crystal; system; method; remark; result
reaction in which H3PO4 cleaves the Nb–N bond of NbO(OH)2-NHNbO(OH)2, a model fragment of an oxidised niobium nitride surface, in an aqueous medium; 1 M etchant, 3 more waters treated explicitly, bond from the metal to the incoming group forms first; r2SCAN-D4/SMD//B3LYP-D4; "this method missed its lab check; includes the metal's uptake of water; the metal may hold too few waters; forms with a further bridge, which can be much lower, were left out"; "IM3 free energy (ΔG) measured from the separate reactants at 25 °C with a new group other than water attached to the metal before bond cleavage -85.6 kJ/mol; G_rel of the 4th TS (Nb–N bond-breaking step, 25 °C, separated reactants as reference) -71.5 kJ/mol; Gibbs energy ΔG of the post-reactive complex relative to the reactants at infinite separation (25 °C) -135.7 kJ/mol"
the aqueous cleavage of the Si-N bond of Si(OSiH3)2(NH2)-NHSiH3 (a cluster model of silicon oxynitride) by HF2⁻; 3 further explicit waters, etchant at 1 mol/L, associative path; r2SCAN-D4/SMD//B3LYP-D4; this method missed its lab check; "G(INT3, adduct) − G(separated reactants) at 25 °C -8.8 kJ/mol; relative Gibbs energy of TS4 (hydrogen transfer, 25 °C, separated reactants taken as zero) 0.6 kJ/mol; Gibbs free energy change from the separated reactants to the fourth intermediate (an adduct) at 25 °C 8.9 kJ/mol; G_rel of the 5th TS (Si-N bond scission, T = 25 °C, referenced to separated reactants) 9.6 kJ/mol; Gibbs energy ΔG of the post-reactive complex relative to the reactants at infinite separation (25 °C) -55.3 kJ/mol"
the aqueous cleavage of the Si-O bond of Si(NHSiH3)2(OH)-OSiH3 (a cluster model of silicon oxynitride) by acid hydrolysis with H3O⁺; 3 further explicit waters, etchant at 1 mol/L, associative path; ωB97M-V/SMD//B3LYP-D4; this method missed its lab check; "G(INT3, adduct) − G(separated reactants) at 25 °C 29.7 kJ/mol; Gibbs energy ΔG of the 2-fold H-transfer transition state TS4 referenced to the separate reactants at 25 °C 52.1 kJ/mol; Gibbs free energy change from the separated reactants to the fourth intermediate (an adduct) at 25 °C 44.6 kJ/mol; G_rel of the 5th TS (Si-O bond scission, T = 25 °C, referenced to separated reactants) 54.2 kJ/mol; Gibbs energy ΔG of the post-reactive complex relative to the reactants at infinite separation (25 °C) 11.3 kJ/mol"
H3PO4-promoted aqueous-phase hydrolysis of the Si-O linkage in the Si(OSiH3)2(OCH3)-OSiH3 cluster representing SiO2; associative pathway, 3 additional explicit waters, etchant concentration 1 mol/L; ωB97M-V/SMD//B3LYP-D4; this method missed its lab check; "G(INT3, adduct) − G(separated reactants) at 25 °C 66.5 kJ/mol; Gibbs energy of the fourth transition state relative to the separated reactants (Si-O breaks and 3 H transfers, 25 °C) 104.3 kJ/mol; Gibbs energy ΔG of the post-reactive complex relative to the reactants at infinite separation (25 °C) 40.6 kJ/mol"
rupture of the Si–Cl bond in SiCl3-Cl by hydrolysis in aqueous medium with HF as promoter; associative pathway, 3 additional explicit waters, etchant concentration 1 mol/L; r2SCAN-D4/SMD//B3LYP-D4; this method missed its lab check; "G(INT3, adduct) − G(separated reactants) at 25 °C 16.5 kJ/mol; G_rel of the 4th TS (Si–Cl bond-breaking step, 25 °C, separated reactants as reference) 18.6 kJ/mol; Gibbs energy ΔG of the post-reactive complex relative to the reactants at infinite separation (25 °C) -33.9 kJ/mol"
aqueous cleavage of the B-N bond of B(OH)2-NHBH2 (a cluster model of boron nitride) by H3PO4; associative pathway, 3 additional explicit waters, etchant concentration 1 mol/L; PBE0-D3(BJ)/SMD//B3LYP-D4; this method missed its lab check; "G(INT3, adduct) − G(separated reactants) at 25 °C 54.6 kJ/mol; free energy of the fourth transition state (B–N bond breaking with hydrogen transfer) with respect to the isolated reactants at 25 °C 72.0 kJ/mol; Gibbs energy ΔG of the post-reactive complex relative to the reactants at infinite separation (25 °C) 5.3 kJ/mol"
Si(NH2)3-N(SiH3)2 + HF reaction in water (Si–N bond breaking, silicon nitride cluster model); associative pathway, 3 additional explicit waters, etchant concentration 1 mol/L; r2SCAN-D4/SMD//B3LYP-D4; this method missed its lab check; "G(INT3, adduct) − G(separated reactants) at 25 °C -57.8 kJ/mol; Gibbs energy ΔG of the 2-fold H-transfer transition state TS4 referenced to the separate reactants at 25 °C 4.4 kJ/mol; Gibbs free energy change from the separated reactants to the fourth intermediate (an adduct) at 25 °C 4.1 kJ/mol; Gibbs energy ΔG of the post-reactive complex relative to the reactants at infinite separation (25 °C) -79.9 kJ/mol"
Ge–O bond cleavage in GeCl2(OH)-OGeH3 (a cluster model of GeO2) by F⁻ in aqueous solution; associative pathway, 3 additional explicit waters, etchant concentration 1 mol/L; PBE0-D3(BJ)/SMD//B3LYP-D4; this method missed its lab check; "G(INT3, adduct) − G(separated reactants) at 25 °C 13.3 kJ/mol; G_rel of the 4th TS (Ge–O bond-breaking step, 25 °C, separated reactants as reference) 25.3 kJ/mol; Gibbs energy ΔG of the post-reactive complex relative to the reactants at infinite separation (25 °C) 1.9 kJ/mol"
reaction of the silicon oxynitride model cluster Si(OSiH3)3-NHSiH3 with aqueous F⁻ to break the Si–N bond; associative pathway, 3 additional explicit waters, etchant concentration 1 mol/L; ωB97M-V/SMD//B3LYP-D4; this method missed its lab check; "G(INT3, adduct) − G(separated reactants) at 25 °C 23.4 kJ/mol; G_rel of the 4th TS (Si–N bond-breaking step, 25 °C, separated reactants as reference) 32.4 kJ/mol; Gibbs energy ΔG of the post-reactive complex relative to the reactants at infinite separation (25 °C) 1.2 kJ/mol"
wet-etch step in which aqueous F⁻ together with NH4⁺ breaks the Si-O bond of Si(OH)F2-OSiH3 (cluster model for SiO2); reactants plus 3 explicit H2O, preformed etchant complex conc. 1 M, associative mechanism; r2SCAN-D4/SMD//B3LYP-D4; this method missed its lab check; "G(INT3, adduct) − G(separated reactants) at 25 °C 26.3 kJ/mol; Gibbs energy ΔG of the post-reactive complex relative to the reactants at infinite separation (25 °C) -9.8 kJ/mol"